DFT results

When Mn on Si's site in Si2CN4 (Aea2) is calculated with DFT (r2SCAN), the Bader charge of the Mn atom (defect charge +1) is 1.77 e, the Bader charge of the Mn atom (defect charge 0) is 1.72 e, the Bader charge of the Mn atom (defect charge -1) is 1.62 e and the Bader charge of the Mn atom (defect charge -2) is 1.40 e.

When a manganese substitutional on aluminum in Al7BN8 (Cm, no. 8) (chemically ordered alloy, 4b site, 4 N neighbors, mean bond length 1.90 Å) is calculated with DFT (r2SCAN), the Bader charge of the Mn atom (defect charge +3) is 1.70 e, the Bader charge of the Mn atom (defect charge +2) is 1.67 e, the Bader charge of the Mn atom (defect charge +1) is 1.61 e, the Bader charge of the Mn atom (defect charge 0) is 1.48 e, the Bader charge of the Mn atom (defect charge -1) is 1.26 e and the Bader charge of the Mn atom (defect charge -2) is 0.83 e.